Calculated properties

Crystal & Symmetry & System & Functional & Result \\
\hline
sodium peroxide (NaO) & P6$_3$/mmc & under 1.5 GPa & r2SCAN meta-GGA & volumetric strain -2.776 % \\
YNiAuZn & R3m & +0.75% biaxial strain in the (0001) plane & HSE06 hybrid DFT & V/N 18.6 Å³ per atom \\